Calculated properties

Calculations on AlYO₃ (space group Pbcm, no. 57) with r²SCAN yield a static permittivity of 25.8. Measurements on AlYO3 (Pnma) find a static permittivity of 16 (298 K).